First-principles data

Q: What does RPBE give for the (100) surface of Eu3GaO (I4/mcm)?
A: The adsorption energy of whole N2 in RPBE is -0.37 eV.

Q: What does RPBE give for the (0 1 0) SrLaNiCu2 surface (Cmcm)?
A: The adsorption energy of whole N2 in RPBE is -0.82 eV.

Q: What does RPBE give for the (010) surface of LaOs2Si (Cmcm)?
A: The adsorption energy of whole N2 in RPBE is -0.75 eV.

Q: What does RPBE give for the (11-21) surface of MoAlSi (P3212)?
A: The adsorption energy of whole N2 in RPBE is -0.66 eV.

Task: estimate the RPBE result for the (0 1 0) LaY5NiCuGe4 surface (P2/c).
Answer: adsorption energy of whole N2 in RPBE -1.33 eV

Task: estimate the RPBE result for the (1 1 0) Sc3Hf3Ru8Bi2 surface (Pm-3m).
Answer: adsorption energy of whole N2 in RPBE -1.28 eV

Task: estimate the RPBE result for the (0001) La2GaAl3 surface (R-3m).
Answer: adsorption energy of whole N2 in RPBE -0.17 eV

Task: estimate the RPBE result for the (0 1 0) Er3Ru2Ge2Si surface (Cmcm).
Answer: adsorption energy of whole N2 in RPBE -0.63 eV

Q: What does RPBE give for the (10-12) ThCoGaH2 surface (P6_3/mmc)?
A: The adsorption energy of whole N2 in RPBE is -0.53 eV.

Q: What does RPBE give for the (1 0 2) OsIr surface (P4/nmm)?
A: The adsorption energy of whole N2 in RPBE is -0.32 eV.

Task: estimate the RPBE result for the (2 0 1) Th2Co2In surface (P4/mbm).
Answer: adsorption energy of whole N2 in RPBE -0.32 eV

Q: What does RPBE give for the (1 1 1) calcium hexaboride surface (Pm-3m)?
A: The adsorption energy of whole N2 in RPBE is -0.10 eV.

Task: estimate the RPBE result for the (1 0 1) MgCoSi surface (Pnma).
Answer: adsorption energy of whole N2 in RPBE -0.45 eV

Q: What does RPBE give for the (2 1 1) orthorhombic molybdenum nickel boride surface?
A: The adsorption energy of whole N2 in RPBE is -0.46 eV.

Q: What does RPBE give for the (1 0 -1) La6RuBi3Se2 surface (C2/m)?
A: The adsorption energy of whole N2 in RPBE is -0.12 eV.

Task: estimate the RPBE result for the (1 -1 2) Li3Nb16O32 surface (P-1).
Answer: adsorption energy of whole N2 in RPBE -0.53 eV

Task: estimate the RPBE result for the (10-11) Sr2LaPt2 surface (R-3).
Answer: adsorption energy of whole N2 in RPBE -0.39 eV

Task: estimate the RPBE result for the (11-21) surface of TiSn2 (P6222).
Answer: adsorption energy of whole N2 in RPBE -0.59 eV

Q: What does RPBE give for the (1 1 2) La2GeSi3 surface (Imm2)?
A: The adsorption energy of whole N2 in RPBE is -0.11 eV.

Q: What does RPBE give for the (1 1 0) LuNi4Si surface (Cmmm)?
A: The adsorption energy of whole N2 in RPBE is -0.92 eV.

Task: estimate the RPBE result for the (1 0 0) niobium(III) oxide surface (C2/c).
Answer: adsorption energy of whole N2 in RPBE -0.21 eV

Q: What does RPBE give for the (010) surface of Er3Ru2GaGe2 (Cmc21)?
A: The adsorption energy of whole N2 in RPBE is -0.57 eV.

Task: estimate the RPBE result for the (101) surface of ZrCoSi (Pnma).
Answer: adsorption energy of whole N2 in RPBE -0.69 eV

Task: estimate the RPBE result for the (101) surface of HfCoP (Pnma).
Answer: adsorption energy of whole N2 in RPBE -0.96 eV